sodium fluoroborate in P3₁21; DFT (r2SCAN); theoretical Eg^dir: 9.08 eV
Li₂CdS₂ in P4̄m2; HSEsol; theoretical Eg^dir: 3.18 eV; theoretical density: 3.38 g/cm^3; E_hull (compound itself excluded from the hull): 66 meV/atom
LiAcS2 in P212121; DFT (r2SCAN); cell volume per atom: 27.5 Å3/atom
KLaNbMoO₆ in C2/c; DFT (r2SCAN); theoretical density: 5.92 g/cm^3; E_hull (compound itself excluded from the hull): 47 meV/atom; energy of cohesion: 6.19 eV per atom